AlGeSe3 (space group R-3, No. 148) by HSE06 => calculated band gap 2.00 eV
AgVO2(TeO3) (space group Pbcm, No. 57) by r²SCAN+U => calculated band gap 0.73 eV
Ca4HgO5 (space group C2/m, No. 12) by HSE06 => calculated band gap 2.92 eV
CuTaF6 (space group R-3) by HSE06 => calculated band gap 2.72 eV